DFT results

| Crystal | Space group | System | Method | 50% thermal conductivity accumulation frequency [cm⁻¹] | 90% thermal conductivity accumulation frequency [cm⁻¹] |
|---|---|---|---|---|---|
| orthorhombic AlOCl | Pmmn | at 600 K | r2SCAN+rVV10 | 75 | 345 |
| α-MnMoO4-type VCrO4 | - | at 600 K | r2SCAN+U | 70 | 266 |